Simulation summary

ωB97M-V/C-PCM//B3LYP-D4 run on the aqueous cleavage of the Ge-O bond of Ge(OH)3-OGe(OH)3 (a cluster model of GeO2) by acid hydrolysis with H3O⁺, 3 further explicit waters, etchant at 1 mol/L, associative path (remark: this method missed its lab check; probably too high, as the hydronium must stay beside the bond) finished: Gibbs energy of the product complex relative to the separated reactants (25 °C) = 48.9 kJ/mol
PBE0-D3(BJ)/SMD//B3LYP-D4 run on aqueous cleavage of the Zn-O bond of Zn(OH)(H2O)2-OZn(OH)(H2O)2 (a cluster model of an oxide of In, Ga, Zn or Sn, such as IGZO or ITO) by oxalic acid, pathway with the entering group first bound to the metal, at 1 M etchant with 3 more explicit waters (remark: this method missed its lab check; includes the metal's uptake of water; the metal may hold too few waters; forms with a further bridge, which can be much lower, were left out) finished: Gibbs energy of the product complex relative to the separated reactants (25 °C) = -99.4 kJ/mol
r²SCAN-D4/SMD//B3LYP-D4 run on Si-N cleavage reaction in the SiN_x wet etch by aqueous HF (model cluster Si(NH2)(OH)2-N(SiH3)2), 3 additional explicit water molecules, 1 M etchant, associative mechanism (remark: this method missed its lab check) finished: Gibbs energy of the product complex relative to the separated reactants (25 °C) = -74.3 kJ/mol
r²SCAN-D4/SMD//B3LYP-D4 run on the aqueous cleavage of the Si-Ge bond of SiF3-GeH3 (a cluster model of SiGe) by HF, 3 further explicit waters, etchant at 1 mol/L, associative path (remark: this method missed its lab check) finished: Gibbs energy of the product complex relative to the separated reactants (25 °C) = -88.2 kJ/mol
LC-ωPBE-D3(BJ)/SMD//B3LYP-D4 run on the aqueous cleavage of the Ge-Si bond of Ge(SiH3)(OH)2-SiH3 (a cluster model of SiGe) by F⁻, 2 further explicit waters, etchant at 1 mol/L, associative path (remark: this method missed its lab check) finished: Gibbs energy of the product complex relative to the separated reactants (25 °C) = -4.8 kJ/mol
LC-ωPBE-D3(BJ)/SMD//B3LYP-D4 run on aqueous cleavage of the Si-Si bond of Si(SiH3)(CH3)(OH)-SiH3 (a cluster model of silicon with carbon) by OH⁻, 3 additional explicit water molecules, 1 M etchant, associative mechanism (remark: this method missed its lab check) finished: Gibbs energy of the product complex relative to the separated reactants (25 °C) = -87.0 kJ/mol
LC-ωPBE-D3(BJ)/SMD//B3LYP-D4 run on aqueous reaction Hf(OH)3-OSi(OH)3 + F⁻ (Hf–O cleavage, Hf silicate cluster model), pathway with the entering group first bound to the metal, at 1 M etchant with 3 more explicit waters (remark: this method missed its lab check; includes the metal's uptake of water; the metal may hold too few waters; forms with a further bridge, which can be much lower, were left out) finished: Gibbs energy of the product complex relative to the separated reactants (25 °C) = -40.8 kJ/mol
ωB97M-V/C-PCM//B3LYP-D4 run on H3O⁺-assisted hydrolysis of SiF3–CH3 (a cluster mimicking low-k organosilica) at the Si–C bond in water, 1 further explicit water, etchant at 1 mol/L, associative path (remark: this method missed its lab check; a structure keeps a stray imaginary mode; with so few waters the separated reactants lie too high, so the etchant seems too reactive) finished: Gibbs energy of the product complex relative to the separated reactants (25 °C) = -3.1 kJ/mol
r²SCAN-D4/SMD//B3LYP-D4 run on Hf–O bond cleavage in the hafnium silicate cluster model Hf(OH)3–OSi(OH)3 by HF with H3O⁺ in aqueous solution, 3 additional explicit water molecules, 1 M preassociated etchant, incoming ligand binds to the metal first (remark: this method missed its lab check; includes the metal's uptake of water; the metal may hold too few waters; forms with a further bridge, which can be much lower, were left out) finished: Gibbs energy of the product complex relative to the separated reactants (25 °C) = -92.1 kJ/mol
PBE0-D3(BJ)/SMD//B3LYP-D4 run on the aqueous oxidation of the Al-Sb bond of Al(OH)2(H2O)-SbH2 (a cluster model of AlSb) by H2O2, 3 further explicit waters, etchant at 1 mol/L, multistep oxidation (remark: this method missed its lab check; includes the metal's uptake of water; the metal may hold too few waters) finished: Gibbs energy of the product complex relative to the separated reactants (25 °C) = -422.5 kJ/mol
ωB97M-V/SMD//B3LYP-D4 run on the aqueous cleavage of the Ti-O bond of Ti(OH)3-OSi(OH)3 (a cluster model of a silicate of Ti) by F⁻, 3 further explicit waters, etchant at 1 mol/L, a path on which the metal first binds the new group (remark: this method missed its lab check; includes the metal's uptake of water; the metal may hold too few waters; forms with a further bridge, which can be much lower, were left out) finished: Gibbs energy of the product complex relative to the separated reactants (25 °C) = -0.1 kJ/mol
PBE0-D3(BJ)/SMD//B3LYP-D4 run on acid hydrolysis of the Ge–O bond in the GeO2 cluster model GeCl(OH)2-OGeH3 by aqueous H3O⁺, 3 additional explicit water molecules, 1 M etchant, associative mechanism (remark: this method missed its lab check) finished: Gibbs energy of the product complex relative to the separated reactants (25 °C) = 27.7 kJ/mol
ωB97M-V/C-PCM//B3LYP-D4 run on the aqueous cleavage of the Si-Si bond of Si(SiH3)2(OH)-SiH3 (a cluster model of silicon) by OH⁻ with N(CH3)4⁺, 3 further explicit waters, etchant at 1 mol/L, its parts already together, associative path (remark: this method missed its lab check) finished: Gibbs energy of the product complex relative to the separated reactants (25 °C) = -112.5 kJ/mol
LC-ωPBE-D3(BJ)/SMD//B3LYP-D4 run on the aqueous cleavage of the V-O bond of VO(OH)2-OVO(OH)2 (a cluster model of V2O5) by HF with H3O⁺, 3 further explicit waters, etchant at 1 mol/L, its parts already together, a path on which the metal first binds the new group (remark: this method missed its lab check; includes the metal's uptake of water; the metal may hold too few waters; forms with a further bridge, which can be much lower, were left out) finished: Gibbs energy of the product complex relative to the separated reactants (25 °C) = 18.2 kJ/mol
LC-ωPBE-D3(BJ)/SMD//B3LYP-D4 run on the aqueous cleavage of the Si-C bond of SiF3-CH3 (a cluster model of a low-k organosilicate) by water, 2 further explicit waters, in pure water, associative path (remark: this method missed its lab check) finished: Gibbs energy of the product complex relative to the separated reactants (25 °C) = -56.4 kJ/mol
PBE0-D3(BJ)/SMD//B3LYP-D4 run on splitting of the Zn(OH)(H2O)2-OIn(OH)2(H2O) cluster at its Zn-O linkage by HF2⁻ in aqueous medium (model for IGZO, ITO and other In, Ga, Zn or Sn oxides), pathway with the entering group first bound to the metal, at 1 M etchant with 3 more explicit waters (remark: this method missed its lab check; includes the metal's uptake of water; the metal may hold too few waters; forms with a further bridge, which can be much lower, were left out) finished: Gibbs energy of the product complex relative to the separated reactants (25 °C) = -5.8 kJ/mol
ωB97M-V/SMD//B3LYP-D4 run on ethylenediamine-assisted hydrolysis of the Si–Si bond in the silicon cluster model SiH(SiH3)2-SiH3 in aqueous solution, 3 additional explicit water molecules, 1 M etchant, associative mechanism (remark: this method missed its lab check) finished: Gibbs energy of the product complex relative to the separated reactants (25 °C) = -33.4 kJ/mol
ωB97M-V/SMD//B3LYP-D4 run on the aqueous cleavage of the Hf-O bond of Hf(OH)3-OZr(OH)3 (a cluster model of doped or mixed HfO2) by F⁻, 3 further explicit waters, etchant at 1 mol/L, a path on which the metal first binds the new group (remark: this method missed its lab check; includes the metal's uptake of water; the metal may hold too few waters; forms with a further bridge, which can be much lower, were left out) finished: Gibbs energy of the product complex relative to the separated reactants (25 °C) = -73.1 kJ/mol
PBE0-D3(BJ)/SMD//B3LYP-D4 run on aqueous cleavage of the Sb-O bond of Sb(OH)2-OSb(OH)2 (a cluster model of the native oxide of a III-V compound of Sb) by water, associative pathway in pure water, 3 extra explicit H2O (remark: this method missed its lab check) finished: Gibbs energy of the product complex relative to the separated reactants (25 °C) = 12.5 kJ/mol
PBE0-D3(BJ)/SMD//B3LYP-D4 run on the aqueous cleavage of the Si-O bond of Si(OH)3-OH by two HF, 3 further explicit waters, etchant at 1 mol/L, its parts already together, associative path (remark: this method missed its lab check) finished: Gibbs energy of the product complex relative to the separated reactants (25 °C) = -5.0 kJ/mol
r²SCAN-D4/SMD//B3LYP-D4 run on Si-N cleavage reaction in the SiN_x wet etch by aqueous H3PO4 (model cluster Si(NHSiH3)(NH2)2-NHSiH3), 3 additional explicit water molecules, 1 M etchant, associative mechanism (remark: this method missed its lab check) finished: Gibbs energy of the product complex relative to the separated reactants (25 °C) = -54.7 kJ/mol
ωB97M-V/SMD//B3LYP-D4 run on hydrolytic cleavage of the silicon–oxygen bond of the SiO2 model compound SiF3-OSi(OH)3 facilitated by aqueous H3PO4, 3 additional explicit water molecules, 1 M etchant, associative mechanism (remark: this method missed its lab check) finished: Gibbs energy of the product complex relative to the separated reactants (25 °C) = 21.0 kJ/mol
ωB97M-V/SMD//B3LYP-D4 run on acid hydrolysis of the Si–C bond in the SiCN cluster model Si(NH2)3-CH2SiH3 by aqueous H3O⁺, 3 additional explicit water molecules, 1 M etchant, associative mechanism (remark: this method missed its lab check) finished: Gibbs energy of the product complex relative to the separated reactants (25 °C) = -165.4 kJ/mol
PBE0-D3(BJ)/SMD//B3LYP-D4 run on aqueous cleavage of the Si-Si bond of Si(AsH2)(SiH3)(OH)-SiH3 (a cluster model of silicon with arsenic) by OH⁻, 3 additional explicit water molecules, 1 M etchant, associative mechanism (remark: this method missed its lab check) finished: Gibbs energy of the product complex relative to the separated reactants (25 °C) = -80.3 kJ/mol